Computed values

the reaction Ru(C6H6)(chd)* → Ru(chd)* + C6H6* on Ru(10-15) precovered with 11.8 H per nm² (1.69 nm² cell, chd: 1,3-cyclohexadiene) was studied in RPBE//rev-vdW-DF2 (remark: an adsorbate's ring lies on the surface, and has nearly left its metal; the reactant is unbound in this method, so this means little), where its activation energy from the adsorbed reactant equals 0.38 eV.